Ga2AlPAs2 [Imm2] by DFT (PBE) -> heat of formation -0.42 eV atom⁻¹
wurtzite GaN by B3LYP -> calculated electronic band gap 3.47 eV [measured: band gap 3.44 eV (2H, direct)]
Ga2AlAs2Sb [P3m1] by DFT (PBEsol) (remark: without LO-TO splitting) -> top zone-centre optical mode 352 1/cm
Bi1 Sb1 Te3 [P3m1], +3% uniaxial strain along [11-20] by DFT (LDA) (remark: doubtful: the gap is so narrow that the bands may be crossed or inverted) -> calculated electronic band gap 0.10 eV
WMoSe4 [P-6m2], +1.2% biaxial strain in the (0001) plane by PBE+D3(BJ) -> atomic volume 20.2 Å³/atom
Ga1 Ru2 [P63/mmc] by MACE-MPA-0 (machine-learned potential) -> VRH shear modulus G 40.80 GPa, Hill-averaged Young's modulus 116.3 GPa, elastic tensor component C11 335.9 GPa, elastic tensor component C12 263.9 GPa, elastic tensor component C13 178.0 GPa, elastic tensor component C33 403.9 GPa
FePtNi2 [Cmmm] by DFT (LDA) -> calculated electronic band gap 0.00 eV
C1 Hf1 N1 Zr1 [R3m], -0.75% biaxial strain in the (0001) plane by DFT (LDA) -> electronic density of states near the Fermi level (within about 0.2 eV) 0.240 states/eV per atom, Fermi velocity averaged over the Fermi surface 8.518 10⁵ m/s
rutile-type RuO2 by WC -> electronic density of states near the Fermi level (within about 0.2 eV) 0.555 states/eV per atom
Ba2 O6 Pb1 Zr1 [P4/mmm] by SevenNet-l3i5 (machine-learned potential) -> bulk modulus 133 GPa
Ag1 Al1 [P-6m2], +1.6% uniaxial strain along [0001] by SevenNet-0 (machine-learned potential) -> lowest ω_opt(Γ) (< 0 if imaginary) 103.7 1/cm
B4 N3 P1 [Cm], +1.5% biaxial strain in the (001) plane, other dimensions held by DFT (r2SCAN) -> effective mass of electrons 0.44 m₀